First-principles data

Quantum ESPRESSO (B86bPBE-XDM) run on CHBr(CH₃)(CN) as modeled finished: lattice energy = 61.2 kJ/mol, molar volume = 67.6 cm³/mol
VASP (PBE-TS) run on CBrI(CH₃)(CN) as modeled finished: lattice energy = 71.6 kJ/mol, molar volume = 95.5 cm³/mol
VASP (vdW-DF2) run on CH2Br2 finished: lattice energy = 57.7 kJ/mol
VASP (vdW-DF2) run on CH₃Cl as modeled finished: lattice energy = 39.9 kJ/mol, molar volume = 37.5 cm³/mol, density = 1.35 g/cm³